Simulation summary

At the r2SCAN level, Li2SnGeSe3S [Cm] (under biaxial strain of +1.6% in the (100) plane) shows a minimum optical phonon frequency ω_min at the Γ point (imaginary modes negative) of 38.04 cm^-1, an average ε∞ of 7.275 and a long-wavelength refractive index n∞ averaged over polarisation directions of 2.697. At the PBEsol level, 3R-copper indium oxide (uniaxial strain ∥ [0001]: +1%) shows a minimum optical phonon frequency ω_min at the Γ point (imaginary modes negative) of 124.9 cm^-1, a κl,avg (300 K) of 29.14 W/(m·K), a κL perpendicular to c at room temperature of 24.47 W/(m·K), a κL along the c axis at room temperature of 38.49 W/(m·K) and an isotropic average of the lattice thermal conductivity tensor at room temperature in the absence of isotopic disorder of 29.80 W/(m·K).